DFT results

| compound | symmetry | functional | interband ε2 (0.5 eV) | interband ε2 (0.75 eV) | interband ε2 (1 eV) | interband ε2 (1.25 eV) | interband ε2 (1.5 eV) | interband ε2 (2 eV) |
|---|---|---|---|---|---|---|---|---|
| Al2Fe3Mn | Cmmm | r2SCAN meta-GGA | 75 | 56 | 43 | 36 | 28 | 19 |
| TiRhGa2 | Cmcm | r2SCAN meta-GGA | 30 | 31 | 43 | 35 | 22 | 19 |